When monoclinic SnAs2O5 [C2/c, no. 15] is calculated with r2SCAN, the E_form is -1.43 eV per atom. When monoclinic HgZn2Se3 [Cc, no. 9] is calculated with r2SCAN+rVV10, the E_form is -0.62 eV per atom.